[r²SCAN] Mg-Co-Ga compound Mg2CoGa3 (Cmcm): bulk modulus = 82 GPa
[r²SCAN] CsBeAsO4 (Pna21): bulk modulus = 56 GPa
[r²SCAN] scandium thallium sulfide (Sc4TlS2) (Cmcm): bulk modulus = 88 GPa
[r²SCAN] barium magnesium fluoride (BaMg2F6) (Pnma): bulk modulus = 67 GPa
[r²SCAN+rVV10] La-Cu-In compound La2Cu2In (P4/mbm): bulk modulus = 64 GPa
[r²SCAN] magnesium mercury sulfide (Mg2HgS3) (Fdd2): bulk modulus = 59 GPa
[r²SCAN+rVV10] bismuth indium telluride (Bi4InTe7) (P-3m1): bulk modulus = 32 GPa
[r²SCAN+D4] GeSeS (P21/c): bulk modulus = 16 GPa
[r²SCAN+rVV10] Dy3Hg4Cd (R-3m): bulk modulus = 77 GPa
[r²SCAN+rVV10] Co2NbGa (Fm-3m): bulk modulus = 212 GPa
[r²SCAN+U+rVV10] Bi2NiMnO6 (bismuth nickel manganese oxide) (C2/c): bulk modulus = 146 GPa
[r²SCAN+rVV10] CuHg3Se4 (I-42m): bulk modulus = 59 GPa
[r²SCAN] Sc-Nb-Ni compound ScNbNi6 (P63/mmc): bulk modulus = 201 GPa
[LDA] Ti2Si (I4/mcm): bulk modulus = 156 GPa
[r²SCAN+rVV10] Hf-Bi compound HfBi2 (Pnnm): bulk modulus = 80 GPa
[r²SCAN+rVV10] Tl2CdCl8 (C2/m): bulk modulus = 17 GPa